First-principles data

Within DFT-PBE, NiAs-type TiSe(112̄0) surface is found to have a surface energy of 0.92 J/m².
Within r2SCAN+D4, the (11-2) surface of CdI in C2/m is found to have a surface energy of 0.15 J/m².
Within r2SCAN+rVV10, rhombohedral ZnTiSb₂O₆ in R3 is found to have a crystal density of 5.00 g/cm³, an E_hull (compound itself excluded from the hull) of 57 meV/atom and a crystal binding energy relative to isolated atoms of 4.92 eV atom⁻¹.
tetragonal Li₂BaPt₂(103) surface in I4/mmm was studied in DFT-r2SCAN, where its surface energy equals 0.72 J/m².
cubic NbMnSb in F4̄3m was studied in DFT-r2SCAN, where its enthalpy of formation equals -0.15 eV atom⁻¹.
orthorhombic Na₂WO₄ in Fddd was studied in DFT-r2SCAN, where its crystal density equals 4.62 g/cm³, its E_hull (compound itself excluded from the hull) equals 46 meV/atom and its crystal binding energy relative to isolated atoms equals 5.36 eV atom⁻¹.
hexagonal CaMgNi(112̄1) surface in P6̄2m (without spin polarization) was studied in DFT-r2SCAN, where its surface energy equals 0.87 J/m².
TaOI2 in C2/m was studied in DFT-HSE06, where its calculated Eg^dir equals 1.86 eV.
tetragonal YZrF₇ in P4₂nm was studied in DFT-r2SCAN, where its mean atomic volume equals 15.5 Å³ per atom.
Within DFT-HSE06, orthorhombic PrZr₂F₁₁ in Ibam (remark: 4f levels left out) is found to have a calculated electronic band gap of 8.30 eV.
Within DFT-r2SCAN, Ni5B2 in C2/c is found to have an enthalpy of formation of -0.26 eV atom⁻¹.
hexagonal BaPdAs in P6₃/mmc was studied in r2SCAN+rVV10, where its crystal density equals 6.85 g/cm³, its E_hull (compound itself excluded from the hull) equals -39 meV/atom, its crystal binding energy relative to isolated atoms equals 4.31 eV atom⁻¹ and its N(EF) equals 0.62 per eV per atom.